Calculated properties

Cu1 F4 Li1 (I4/mcm, No. 140) by HSE06 => calculated electronic band gap 3.71 eV